## Ac2NiScO6 (space group C2/m)
r²SCAN+U results
Ac 5f orbital occupancy per atom: 0.4
occupied Ac 5f band center relative to the valence band maximum: -2.33 eV
O 2p orbital occupancy per atom: 4.8
occupied O 2p band center relative to the valence band maximum: -2.32 eV

## orthorhombic Bi1 Pd2 Te1 (space group Pbcm)
DFT (r2SCAN) results
imaginary part of the interband dielectric function at 0.5 eV: 127
imaginary part of the interband dielectric function at 0.75 eV: 85
imaginary part of the interband dielectric function at 1 eV: 57
imaginary part of the interband dielectric function at 1.25 eV: 37
imaginary part of the interband dielectric function at 1.5 eV: 25
imaginary part of the interband dielectric function at 2 eV: 13